First-principles data

## TlBS2 (R-3m, No. 166), (01-15) slab
r²SCAN+rVV10 results
surface energy: 0.31 J/m²

## Ti3Co5B2 (P4/mbm, No. 127)
r2SCAN results
density: 7.06 g/cm³
energy above competing phases: 15 meV/atom
states at Fermi level: 0.37 per eV per atom

## Sr2SbBr (R-3m, No. 166)
r²SCAN+rVV10 results
density: 4.33 g/cm³
energy above competing phases: 45 meV/atom
cohesive energy: 3.74 eV/atom

## SnSe2 (Fd-3m, No. 227), temperature: 600
Boltzmann equation in r²SCAN results
mean lattice thermal conductivity at 600 K by the Boltzmann equation in r2SCAN: 1.87 W/(m K)
lattice thermal conductivity in its worst direction at 600 K by the Boltzmann equation in r2SCAN: 1.87 W/(m K)
ratio of the best direction's lattice thermal conductivity to the worst's at 600 K by the Boltzmann equation in r2SCAN: 1.00
mean width of the phonons, as a share of their frequency, at 600 K by the Boltzmann equation in r2SCAN: 3.68 %

## K2Cd(CO3)2 (R-3m)
optB86b-vdW results
formation energy: -1.70 eV per atom

## SrCaCr(PO4)2 (P-1, No. 2)
r²SCAN+U results
density: 3.73 g/cm³
energy above competing phases: 34 meV/atom

## Ni3Be2Si (P-3m1), (10-10) surface, no spin
PBEsol results
work function: 4.67 eV

## Ga2Te2Se (Cc, No. 9)
Boltzmann equation in r²SCAN+rVV10 results
share of the lattice thermal conductivity that is tunnelling between modes at 300 K by the Boltzmann equation in r2SCAN: 1.86 %
ratio of the best direction's lattice thermal conductivity to the worst's at 300 K by the Boltzmann equation in r2SCAN: 1.59
lattice thermal conductivity in its worst direction at 300 K by the Boltzmann equation in r2SCAN: 3.05 W/(m K)
mean width of the phonons, as a share of their frequency, at 300 K by the Boltzmann equation in r2SCAN: 1.26 %
mean lattice thermal conductivity at 300 K by the Boltzmann equation in r2SCAN: 3.85 W/(m K)

## TaW5 (Cmmm, No. 65), (130) slab
r2SCAN results
surface energy: 3.74 J/m²

## Bi5Cu4S10 (C2/m, No. 12), wavelength: 555, thickness: 200
PBEsol results
yellowness b*: -4
chroma C*: 4
share of sunlight that a flat surface absorbs: 58 %
transmittance of daylight through a film 200 nm thick: 0.00 %
width of the hyperbolic range of photon energy: 0.08 eV
contrast of the reflectance between polarisations at 555 nm: 2 points

## Na2HgSiTe4 (I-42m)
r2SCAN results
density: 5.40 g/cm³
energy above competing phases: 37 meV/atom
cohesive energy: 2.57 eV/atom

## Sc6BeTe2 (P-62m, No. 189)
r²SCAN+rVV10 results
net magnetic moment: 0.00 μB per atom

## TlTaTeO6 (P312, No. 149)
r2SCAN results
shear modulus: 24 GPa
Young's modulus: 63 GPa

## hexagonal close-packed V
r2SCAN results
density: 6.20 g/cm³
energy above competing phases: 271 meV/atom
cohesive energy: 4.40 eV/atom
states at Fermi level: 1.64 per eV per atom
experimental value: V (Im-3m): cohesive energy = 515 kJ/mol; V (cubic, Im-3m): density = 6 g/cm³

## Mg7Ga (P-6m2, No. 187)
r2SCAN results
formation energy: -0.03 eV per atom

## AgZn2AlSe4 (I-42m), (001) surface
r2SCAN results
surface energy: 0.46 J/m²